Calculated properties

SnMgS2 (space group No. 129) by DFT-PBEsol -> hole effective mass mh* harmonically averaged over directions 0.268 m0, 50th-percentile optical transition energy 3.266 eV
WO3 (space group Pbcn) by r²SCAN+SOC -> me* 0.42 m0 [lab value: WO3 (P21/c): electron mass = 0.9 m_e (298 K, approximate value)]
Ca2LaTaO6 (space group P21/c) by DFT-PBEsol -> calculated minimum direct energy gap 4.057 eV
Al2Cu3Ti3Ni2 (space group No. 6) by PBEsol+SOC -> density of states within about 0.2 eV of the Fermi energy 0.943 states/eV per atom, maximum atom-resolved spin moment 0.390 μB, magnitude of the largest atomic orbital magnetic moment 0.004 μB
TaTlF8 (space group No. 38) by hybrid DFT (HSE06) -> calculated minimum direct energy gap 4.149 eV, 50th-percentile optical transition energy 12.56 eV
Mg3Sn3S2Te4 (space group P4mm) by MACE-MPA-0 (machine-learned potential) -> cell volume per atom 28 Å³/atom
Hg7S2Te5 (space group R3m) by MACE-MPA-0 (machine-learned potential) (remark: without LO-TO splitting) -> highest Γ-point phonon frequency 229 cm^-1
YBi2S4I (space group No. 12) by BLYP (remark: doubtful) -> hole effective mass mh* harmonically averaged over directions 0.432 m0